(101̄0) Zr₂TaC₃ surface in P3̄m1, t_film = 8.4 Å by r²SCAN → calculated band gap 0.00 eV
CsKBr2, (11-20) film, about 7 Å thick by PBE0@PBE → electron affinity 1.02 eV